Calculated properties

crystal & space group & system & method & remark & result \\
\hline
2H-MoS2 & P6_3/mmc, no. 194 & O_S-O_S pair, 2H polytype, at the measured lattice, charge 0, D3h symmetry, local vibrational mode: the 3rd highest of 4, shared by the defect's O and O, 2-fold degenerate & GGA-PBEsol & may lie within the host's longitudinal optical band & ν_harm 484 cm⁻¹ \\
α-cristobalite SiO2(101) surface with 4.9 single silanol groups per nm² & - & band of the Si-O stretch of OH bonded to Mo and Si (mixed with the bend of OH bonded to Si; motion of the slab's own bonds; 2 modes per cell) at the reacting site after the step Mo(CO)6 → Mo(CO)5* + CO, A_cell = 1.6 nm² & r2SCAN+rVV10 & such values missed their lab check in r2SCAN+rVV10; the product may have lower forms & intensity-weighted centroid of the harmonic frequencies 889 cm⁻¹; harmonic vibrational frequency upon H-to-D isotopic substitution 842 cm⁻¹ \\
Si (001) (2×1 phase, H-capped elsewhere) & - & band of the bend of GeH bonded to Ge and two Si (2 modes per cell) at the reacting site before the step Br* + H* → HBr(g) (at the two atoms of one dimer (Ge-Br and Ge-H)), A_cell = 2.4 nm² & r2SCAN+rVV10 & - & intensity-weighted centroid of the harmonic frequencies 561 cm⁻¹; harmonic vibrational frequency upon H-to-D isotopic substitution 401 cm⁻¹ \\
β-Si3N4(10-10) functionalized with NH2 at 4.5/nm² and NH at 4.5/nm² & - & band of the antisymmetric N-H stretch of hydrogen-bonded NH2 bonded to Si (6 modes per cell) at the reacting site before the step N-H* + HfCl4 → N-HfCl3* + HCl, A_cell = 1.3 nm² & rev-vdW-DF2 & such values missed their lab check in r2SCAN+rVV10 & intensity-weighted centroid of the harmonic frequencies 3419 cm⁻¹ \\